Crystal  Space group  Case  Theory  Remark  Work function [eV]
(110) B2 uranium arsenide surface  -  7.3 Å thick  DFT-PBEsol  -  3.53
(11-20) Zr4AuGaN2 surface  P-6m2, hexagonal  4.9 Å thick  DFT-r2SCAN  -  3.38
CoPt3  Pm-3m  (111) surface, 8.8 Å film  DFT-PBEsol  -  5.49
TiFePt2  I4/mmm  (100) surface, 3.8 Å film  DFT-PBEsol  doubtful  4.74
(101) HfTi2Al4 surface  I4/mmm, tetragonal  16.6 Å thick  r²SCAN+SOC  -  4.48
(11-20) CoRhF6 surface  R-3, rhombohedral  9.9 Å thick  DFT-PBEsol  -  7.40
(001) PtBiSb surface  P2_13, cubic  13.2 Å thick  GAM  -  4.19
(100) SrMg2Ag4 surface  I4/mmm, tetragonal  14.3 Å thick  BLYP  -  3.65
Li2TeS3  P21/c  (010) surface, 11.3 Å film  DFT-PBEsol  -  5.54
(10-10) Ru2RhAl3 surface  P-3m1, trigonal  7.3 Å thick  mBEEF  -  4.53
(100) Y3Pd2 surface  P4/mbm, tetragonal  11.5 Å thick  optB88-vdW  -  3.54
V3C  -  (100) slab, thickness ~8 Å, Nb replacing the outermost V atoms  GAM  -  4.35
(110) Ru4Ir5 surface  I4/mmm, tetragonal  11.4 Å thick  DFT-r2SCAN  -  5.30
BaAuGa2  R-3m  (11-20) surface, 6.6 Å film  DFT-r2SCAN  -  3.17
(101) SrCa2Ga2 surface  P4/mbm, tetragonal  7.7 Å thick  DFT-r2SCAN  -  2.84
(11-20) LaRuCo2 surface  R3m, rhombohedral  8.3 Å thick  r²SCAN+rVV10  -  3.66
(010) Zr3B4 surface  Immm, orthorhombic  8.8 Å thick  DFT-HSE06  -  4.12
MgZrIrAl  F-43m  (110) surface, 6.8 Å film  vdW-DF3-opt1  -  3.90
(0001) CoNi3Cu2 surface  P-3m1, trigonal  12.2 Å thick  DFT-HSE06  doubtful  5.25
(110) Sc2HfCu surface  P4/mmm, tetragonal  4.4 Å thick  r²SCAN+SOC  -  3.15
(11-20) ordered W0.5Mo0.5Ge surface  P-6m2, hexagonal  11.1 Å thick  DFT-r2SCAN  -  4.53
(100) BaMnP surface  P4/nmm, tetragonal  3.8 Å thick  PBEsol+SOC  -  3.31
(100) LaRhNiGa2 surface  P4/nmm, tetragonal  4.3 Å thick  DFT-PBEsol  -  2.78
(100) MgNiP surface  P4/nmm, tetragonal  5.6 Å thick  DFT-r2SCAN  -  4.21